Computed values

Ga2Al2N3As (Cm, No. 8) | r2SCAN | N(E) within ~0.4 eV of E_F 0.040 states/eV per atom
Sc2CoAl4Ge2 (I4/mmm, No. 139), (100) slab, 6.0 Å film | HSE06 (remark: doubtful: it includes the strain energy of another functional's geometry) | surface energy γ 1.5 J/m2
Cd2Zn2S3Se (R3m, No. 160) | PBEsol | elastic stiffness constant C13 44.27 GPa | elastic stiffness constant C33 116.2 GPa | elastic stiffness constant C44 19.28 GPa | VRH Poisson's ratio 0.344 | longitudinal sound speed in the polycrystalline material 4.433 km s⁻¹ | transverse acoustic velocity v_T in polycrystalline form 2.162 km s⁻¹
InAl2P2As, slab cut parallel to the (100) plane, about 8 Å thick (on the ordered crystal's own axes) | PBEsol | length of lattice vector a 4.008 Å | length of lattice vector b 17.02 Å | average nearest-neighbor distance ⟨d_NN⟩ 2.399 Å | vertical distance between the top and bottom atoms 6.507 Å
PdAg5Sn2 (P3m1, No. 156), (11-20) slab, 7.7 Å film | r2SCAN | theoretical energy gap 0.0 eV
RuPS (P21/c, No. 14), (100) slab, 5.3 Å film | LDA (remark: doubtful: it includes the strain energy of another functional's geometry) | surface energy γ 1.5 J/m2
SrRh2Zn2 (I4/mmm, No. 139), neutral zinc antisite on the rhodium site (ZnRh) (6-fold site), 30-atom cell, from the pure elements | r²SCAN+SOC (remark: doubtful: it includes the strain energy of another functional's geometry) | formation energy 0.0 eV
AgBO2 (C2/c), (001) surface, 7.6 Å film | PBEsol | electron affinity (EA) 4.2 eV
Ta2PdS6 (C2/m, No. 12), bromine dopant on a sulfur site (BrS) (site 2 of 3), 1 in 18 | rVV10 | substitutional energy 0.3 eV
tetragonal triuranium silicide, (101) slab, 9.7 Å film | r²SCAN+SOC | N(E) within ~0.2 eV of E_F 2.365 states/eV per atom
Cd4HgSeTe4 (Imm2), (010) surface, 11.4 Å film | r2SCAN | theoretical E_g^dir 1.134 eV
M-type gadolinium orthotantalate, cadmium dopant on a gadolinium site (CdGd), 1 in 4 | r2SCAN (remark: doubtful: the cell isn't fully relaxed) | total magnetic moment per cell 20 μ_B | largest local spin magnetic moment μ_spin 6.926 μ_B
Hf3Zr2CN4 (I4mm, No. 107) | PBEsol | E_form -1.7 eV per atom
Ge2SiC (Pm) | PBEsol+D3(BJ) | N(E) within ~0.4 eV of E_F 0.091 states/eV per atom
stannite-type CuMn2InSe4 (I-42m), Fe substituting for Mn, 1 in 8 | r2SCAN | length of lattice vector a 5.798 Å | unit cell dimension c 11.67 Å | avg. dopant–NN distance (4 neighbors) 2.457 Å | lattice volume change on a per-atom basis -0.661 %
Ag4TiSe4 (I-4, No. 82), iodine dopant on a selenium site (ISe), 1 in 20 | r2SCAN | theoretical largest eigenvalue gap in the neighborhood of the Fermi level 1.042 eV | theoretical electronic gap between occupied and empty levels 0.100 eV